According to a photodiode's simulation (drift-diffusion, with HSE06's gap and carriers and r²SCAN+rVV10's spectrum), trigonal Te4Se (P3_121) (wavelength: 940, thickness: 600, diameter: 5, bias: 1.2, gap: HSE06, bands: hse06) has a bandwidth (BW) as a photodiode of 59.72 GHz, a quantum efficiency under 940 nm illumination of 100 %, a η × f_3dB of 59.72 GHz and a saturation current density J_sat of 18254.2 A/cm².
According to a photodiode's simulation (drift-diffusion, with HSE06's gap and AMSET on r²SCAN's bands), orthorhombic BaGe2PN5 (Pna2_1) has a bandwidth (BW) as a photodiode of 3.65 GHz, a η × f_3dB of 3.65 GHz, a saturation current density J_sat of 264.5 A/cm² and a quantum efficiency under 248 nm illumination of 100 %.
At the a photodiode's simulation (drift-diffusion, with HSE06's gap and carriers and r²SCAN+rVV10's spectrum) level, tetragonal calcium lead telluride CaPb4Te5 (I4/m) (wavelength: 850, thickness: 600, diameter: 5, bias: 1.2, gap: HSE06, bands: hse06) shows a bandwidth (BW) as a photodiode of 23.83 GHz, a quantum efficiency under 850 nm illumination of 100 %, a η × f_3dB of 23.83 GHz and a saturation current density J_sat of 15353.9 A/cm².
At the a photodiode's simulation (drift-diffusion, with HSE06's gap and AMSET on r²SCAN's bands) level, orthorhombic gallium aluminum nitride GaAl3N4 (Pmn2_1) (wavelength: 193, thickness: 2000, diameter: 80, bias: 5, gap: HSE06, bands: semilocal) shows a bandwidth (BW) as a photodiode of 14.37 GHz, a quantum efficiency under 193 nm illumination of 100 %, a η × f_3dB of 14.37 GHz and a saturation current density J_sat of 1518.6 A/cm².
According to a photodiode's simulation (drift-diffusion from r²SCAN and HSE06, with an input set by hand), cubic Ba7SrBi4Al4O24 (P-43m) (wavelength: 580, thickness: 500, diameter: 5, bias: 0, gap: HSE06, bands: semilocal, shift: -0.04) (remark: with an input set by hand) has a bandwidth (BW) as a photodiode of 24.39 GHz, a quantum efficiency under 580 nm illumination of 97 %, a η × f_3dB of 23.68 GHz and a saturation current density J_sat of 2007.2 A/cm².
At the a photodiode's simulation (drift-diffusion, with HSE06's gap and AMSET on r²SCAN's bands) level, CeMo2O8 (P-3m1) shows a bandwidth (BW) as a photodiode of 1.33 GHz, a η × f_3dB of 1.33 GHz, a saturation current density J_sat of 120.5 A/cm² and a quantum efficiency under 266 nm illumination of 100 %.
At the a photodiode's simulation (drift-diffusion, with HSE06's gap and AMSET on r²SCAN's bands) level, SiSe2 (Ibam) (wavelength: 248, thickness: 2000, diameter: 50, bias: 3, gap: HSE06, bands: semilocal) shows a bandwidth (BW) as a photodiode of 3.10 GHz, a quantum efficiency under 248 nm illumination of 100 %, a η × f_3dB of 3.10 GHz and a saturation current density J_sat of 121.8 A/cm².
At the a photodiode's simulation (drift-diffusion, with HSE06's gap and AMSET on r²SCAN's bands) level, orthorhombic SiS2 (Pna2_1) (wavelength: 248, thickness: 2000, diameter: 50, bias: 3, gap: HSE06, bands: semilocal) shows a bandwidth (BW) as a photodiode of 1.54 GHz, a quantum efficiency under 248 nm illumination of 100 %, a η × f_3dB of 1.54 GHz and a saturation current density J_sat of 75.5 A/cm².
At the a photodiode's simulation (drift-diffusion, with HSE06's gap and AMSET on r²SCAN's bands) level, monoclinic molybdenum oxide MoO3 (P2/c) (wavelength: 355, thickness: 2000, diameter: 50, bias: 3, gap: HSE06, bands: semilocal) shows a bandwidth (BW) as a photodiode of 0.43 GHz, a quantum efficiency under 355 nm illumination of 80 %, a η × f_3dB of 0.35 GHz and a saturation current density J_sat of 436.9 A/cm².
At the a photodiode's simulation (drift-diffusion, with HSE06's gap and carriers and r²SCAN's spectrum) level, CaCeAs2 (R-3m) (wavelength: 850, thickness: 1500, diameter: 20, bias: 2, gap: HSE06, bands: hse06) shows a bandwidth (BW) as a photodiode of 0.11 GHz, a quantum efficiency under 850 nm illumination of 3 %, a η × f_3dB of 0.00 GHz and a saturation current density J_sat of 30.2 A/cm².
According to a photodiode's simulation (drift-diffusion, with HSE06's gap and carriers and r²SCAN's spectrum), In2Al3BiSb4 (R3m) (wavelength: 940, thickness: 800, diameter: 10, bias: 2.8, gap: HSE06, bands: hse06) has a bandwidth (BW) as a photodiode of 86.60 GHz, a quantum efficiency under 940 nm illumination of 82 %, a η × f_3dB of 71.09 GHz and a saturation current density J_sat of 30741.6 A/cm².
At the a photodiode's simulation (drift-diffusion, with HSE06's gap and AMSET on r²SCAN's bands) level, 4H-AlN shows a bandwidth (BW) as a photodiode of 14.28 GHz, a η × f_3dB of 14.28 GHz, a saturation current density J_sat of 1393.5 A/cm² and a quantum efficiency under 193 nm illumination of 100 %.
According to a photodiode's simulation (drift-diffusion, with G0W0's gap and AMSET on r²SCAN's bands), the calcium oxide CaO (wavelength: 157, thickness: 2000, diameter: 50, bias: 3, gap: G0W0, bands: semilocal) has a bandwidth (BW) as a photodiode of 5.17 GHz, a quantum efficiency under 157 nm illumination of 100 %, a η × f_3dB of 5.17 GHz and a saturation current density J_sat of 569.3 A/cm².
At the a photodiode's simulation (drift-diffusion, with HSE06's gap and carriers and r²SCAN+rVV10's spectrum) level, tetragonal In2AsP (P-4m2) (wavelength: 850, thickness: 1500, diameter: 30, bias: 3, gap: HSE06, bands: hse06) shows a bandwidth (BW) as a photodiode of 35.33 GHz, a quantum efficiency under 850 nm illumination of 100 %, a η × f_3dB of 35.21 GHz and a saturation current density J_sat of 4375.4 A/cm².
According to a photodiode's simulation (drift-diffusion, with G0W0's gap, HSE06's carriers and r²SCAN's spectrum), cubic Ge31Si (I-43m) (wavelength: 940, thickness: 600, diameter: 5, bias: 1.2, gap: G0W0, bands: hse06) has a bandwidth (BW) as a photodiode of 155.23 GHz, a quantum efficiency under 940 nm illumination of 81 %, a η × f_3dB of 125.41 GHz and a saturation current density J_sat of 66966.6 A/cm².
At the a photodiode's simulation (drift-diffusion, with HSE06's gap and AMSET on r²SCAN's bands) level, hexagonal GaGeAsSe (P6_3mc) (wavelength: 580, thickness: 500, diameter: 5, bias: 0, gap: HSE06, bands: semilocal) shows a bandwidth (BW) as a photodiode of 38.08 GHz, a quantum efficiency under 580 nm illumination of 52 %, a η × f_3dB of 19.73 GHz and a saturation current density J_sat of 6489.1 A/cm².
At the a photodiode's simulation (drift-diffusion, with HSE06's gap and AMSET on r²SCAN's bands) level, trigonal Sr3Ca6Sn2GeS12 (P3m1) shows a bandwidth (BW) as a photodiode of 32.43 GHz, a η × f_3dB of 32.33 GHz, a saturation current density J_sat of 4226.1 A/cm² and a quantum efficiency under 580 nm illumination of 100 %.
At the a photodiode's simulation (drift-diffusion, with HSE06's gap and AMSET on r²SCAN's bands) level, orthorhombic GeAs2S (Pmn2_1) (wavelength: 670, thickness: 2500, diameter: 30, bias: 5, gap: HSE06, bands: semilocal) shows a bandwidth (BW) as a photodiode of 8.78 GHz, a quantum efficiency under 670 nm illumination of 100 %, a η × f_3dB of 8.78 GHz and a saturation current density J_sat of 776.5 A/cm².
According to a photodiode's simulation (drift-diffusion, with HSE06's gap and AMSET on r²SCAN's bands), perovskite LaInO3 (wavelength: 193, thickness: 2000, diameter: 80, bias: 5, gap: HSE06, bands: semilocal) has a bandwidth (BW) as a photodiode of 3.33 GHz, a quantum efficiency under 193 nm illumination of 100 %, a η × f_3dB of 3.33 GHz and a saturation current density J_sat of 573.4 A/cm².
At the a photodiode's simulation (drift-diffusion from r²SCAN and HSE06, with an input set by hand) level, orthorhombic MgSiAs2 (C222) (wavelength: 850, thickness: 600, diameter: 5, bias: 1.2, gap: HSE06, bands: hse06, shift: -0.3) (remark: with an input set by hand) shows a bandwidth (BW) as a photodiode of 64.73 GHz, a quantum efficiency under 850 nm illumination of 27 %, a η × f_3dB of 17.69 GHz and a saturation current density J_sat of 23170.4 A/cm².
At the a photodiode's simulation (drift-diffusion, with HSE06's gap and AMSET on r²SCAN's bands) level, monoclinic Y3In3Sb2O14 (C2/m) (wavelength: 248, thickness: 2000, diameter: 50, bias: 3, gap: HSE06, bands: semilocal) shows a bandwidth (BW) as a photodiode of 4.45 GHz, a quantum efficiency under 248 nm illumination of 100 %, a η × f_3dB of 4.45 GHz and a saturation current density J_sat of 527.9 A/cm².
At the a photodiode's simulation (drift-diffusion, with HSE06's gap and AMSET on r²SCAN's bands) level, Zn4Ga5Al3O16 (R-3m) (wavelength: 213, thickness: 1000, diameter: 30, bias: 2, gap: HSE06, bands: semilocal) shows a bandwidth (BW) as a photodiode of 30.56 GHz, a quantum efficiency under 213 nm illumination of 100 %, a η × f_3dB of 30.56 GHz and a saturation current density J_sat of 4452.5 A/cm².
According to a photodiode's simulation (drift-diffusion, with HSE06's gap and AMSET on r²SCAN's bands), orthorhombic LaGaGeO5 (Pbam) has a bandwidth (BW) as a photodiode of 16.84 GHz, a η × f_3dB of 16.84 GHz, a saturation current density J_sat of 2565.9 A/cm² and a quantum efficiency under 193 nm illumination of 100 %.
According to a photodiode's simulation (drift-diffusion, with HSE06's gap and AMSET on r²SCAN's bands), tetragonal rubidium magnesium hydride Rb2MgH4 (I4/mmm) (wavelength: 248, thickness: 2000, diameter: 50, bias: 3, gap: HSE06, bands: semilocal) has a bandwidth (BW) as a photodiode of 13.08 GHz, a quantum efficiency under 248 nm illumination of 100 %, a η × f_3dB of 13.08 GHz and a saturation current density J_sat of 682.4 A/cm².
At the a photodiode's simulation (drift-diffusion, with HSE06's gap and AMSET on r²SCAN's bands) level, orthorhombic CsGeCl3 (Cmc2_1) shows a bandwidth (BW) as a photodiode of 18.42 GHz, a η × f_3dB of 18.07 GHz, a saturation current density J_sat of 3743.8 A/cm² and a quantum efficiency under 430 nm illumination of 98 %.
According to a photodiode's simulation (drift-diffusion, with HSE06's gap and carriers and r²SCAN+rVV10's spectrum), rhombohedral bismuth tin sulfide Bi2SnS4 (R-3m) (wavelength: 940, thickness: 800, diameter: 10, bias: 2.8, gap: HSE06, bands: hse06) has a bandwidth (BW) as a photodiode of 9.38 GHz, a quantum efficiency under 940 nm illumination of 97 %, a η × f_3dB of 9.06 GHz and a saturation current density J_sat of 12769.2 A/cm².
At the a photodiode's simulation (drift-diffusion, with HSE06's gap and carriers and r²SCAN+rVV10's spectrum) level, CaSn2S2 (P-3m1) (wavelength: 980, thickness: 1500, diameter: 20, bias: 2, gap: HSE06, bands: hse06) shows a bandwidth (BW) as a photodiode of 21.59 GHz, a quantum efficiency under 980 nm illumination of 100 %, a η × f_3dB of 21.59 GHz and a saturation current density J_sat of 1259.3 A/cm².
According to a photodiode's simulation (drift-diffusion from r²SCAN+rVV10 and HSE06, with an input set by hand), rhombohedral CdGaAsS (R3m) (wavelength: 530, thickness: 600, diameter: 10, bias: 0.5, gap: HSE06, bands: semilocal, electron mobility: 1200, hole mobility: 31) (remark: with an input set by hand) has a bandwidth (BW) as a photodiode of 68.29 GHz, a quantum efficiency under 530 nm illumination of 99 %, a η × f_3dB of 67.71 GHz and a saturation current density J_sat of 7239.2 A/cm².
At the a photodiode's simulation (drift-diffusion, with HSE06's gap and carriers and r²SCAN+rVV10's spectrum) level, Ca3PbSe4 (Pm-3m) (wavelength: 980, thickness: 1000, diameter: 20, bias: 1, gap: HSE06, bands: hse06) shows a bandwidth (BW) as a photodiode of 22.88 GHz, a quantum efficiency under 980 nm illumination of 100 %, a η × f_3dB of 22.87 GHz and a saturation current density J_sat of 1282.7 A/cm².
According to a photodiode's simulation (drift-diffusion, with HSE06's gap and AMSET on r²SCAN's bands), Ca2Ga2O5 (Ima2) (wavelength: 248, thickness: 2000, diameter: 80, bias: 5, gap: HSE06, bands: semilocal) has a bandwidth (BW) as a photodiode of 6.34 GHz, a quantum efficiency under 248 nm illumination of 100 %, a η × f_3dB of 6.33 GHz and a saturation current density J_sat of 725.8 A/cm².
According to a photodiode's simulation (drift-diffusion, with HSE06's gap and AMSET on r²SCAN's bands), rhombohedral cesium gallium antimonide Cs8Ga27Sb19 (R3) (wavelength: 670, thickness: 2000, diameter: 20, bias: 3, gap: HSE06, bands: semilocal) has a bandwidth (BW) as a photodiode of 2.28 GHz, a quantum efficiency under 670 nm illumination of 100 %, a η × f_3dB of 2.28 GHz and a saturation current density J_sat of 160.6 A/cm².
At the a photodiode's simulation (drift-diffusion, with HSE06's gap and carriers and r²SCAN+rVV10's spectrum) level, AlGe8Sb (Imm2) shows a bandwidth (BW) as a photodiode of 94.47 GHz, a η × f_3dB of 89.08 GHz, a saturation current density J_sat of 38585.0 A/cm² and a quantum efficiency under 940 nm illumination of 94 %.